DFT results

Within PBEsol, an In-on-Ti substitution (In$_{\mathrm{Ti}}$) in titania-II [Pbcn] (1/16 substitution) (remark: doubtful) is found to have a net spin moment of the cell of 0.410 μB and a largest spin moment on one atom of 0.022 μB.